* orthorhombic Mg₄SeSTe₂ (space group No. 39): optPBE-vdW lowest zone-center optical phonon frequency (negative if imaginary) 44.16 1/cm